First-principles data

tetragonal HfZrIr2As2 (space group P-4m2, no. 115) | RPA@r²SCAN | E_f: -0.95 eV per atom
La2MgZnN (space group P4/mmm) | hybrid DFT (HSE06) | stiffness matrix element C33: 108.2 GPa | stiffness matrix element C44: 50.62 GPa | Γ-point frequency of the computational cell's topmost phonon branch: 509.6 1/cm | ν_H: 0.231 | polycrystalline P-wave velocity: 4.811 km/s | speed of sound (shear waves, polycrystal): 2.844 km/s
tetragonal Ag2CuAsSe4 (space group I-4, no. 82) | DFT (r2SCAN) | E_f: -0.14 eV per atom
hexagonal zirconium nickel stannide (space group P63mc, no. 186) | AM05 | E_f: -0.66 eV per atom
tetragonal dicesium pentafluoroaluminate (space group P4/mmm, no. 123) | DFT (PBEsol) | directionally averaged hole effective mass (harmonic mean): 3.839 m_e | shear modulus (VRH average): 16.33 GPa | VRH Young's modulus: 41.14 GPa | stiffness matrix element C11: 49.97 GPa | stiffness matrix element C12: 6.12 GPa
LiNbRhGa (space group F-43m) | DFT (PBEsol) | stiffness matrix element C44: 122.1 GPa | ν_H: 0.288 | polycrystalline P-wave velocity: 5.856 km/s | speed of sound (shear waves, polycrystal): 3.193 km/s | Debye temperature derived from elastic moduli: 440.6 K
orthorhombic InAl2NAs2 (space group Immm, no. 71) | DFT (PBEsol) | cell volume per atom: 15.8 Å3/atom
orthorhombic Cu3Ni3Sn2 (space group Fmmm, no. 69) | optB88-vdW | DOS within ~0.2 eV of E_F: 0.551 states/eV per atom
tetragonal CaLuZn (space group I4mm, no. 107), cell parameters taken from CaLaZn | r²SCAN+SOC | DOS within ~0.2 eV of E_F: 0.769 states/eV per atom | average band velocity magnitude at E_F: 3.884 10⁵ m/s
InGaP2 (space group Pmc21) | DFT (PBEsol) | lowest ω_opt(Γ) (< 0 if imaginary): 52.34 1/cm | direction-averaged lattice contribution to the thermal conductivity at room temperature: 45.41 W/m-K | direction-averaged lattice contribution to the thermal conductivity at room temperature with every element isotopically pure: 46.70 W/m-K
Mg3Zn3Te5Se (space group Cm) | rVV10 | theoretical min. direct gap: 1.007 eV
MnAu5 (space group P-62m), at 3 GPa | TM | DOS within ~0.2 eV of E_F: 0.413 states/eV per atom | DOS spin polarization near E_F: -29.46 % | maximum site-projected spin moment: 4.019 μB
monoclinic Ir4Tl4AlB (space group C2/m, no. 12) | DFT (r2SCAN) | cell volume per atom: 17.8 Å3/atom
monoclinic Li2ZnSnSTe3 (space group Cm, no. 8) | optB88-vdW | E_f: -0.73 eV per atom
CdHg3ZnSe5 (space group Imm2) | rev-vdW-DF2 | theoretical bandgap energy: 0.00 eV
orthorhombic Si7C (space group Amm2, no. 38), (010) biaxial strain, ε = -2% | MS0 | DOS within ~0.2 eV of E_F: 0.065 states/eV per atom